DFT results

* AgIBr2(100) slab [#12], thickness t = 3.7 Å: DFT-HSE06 surface energy γ 0.05 J/m²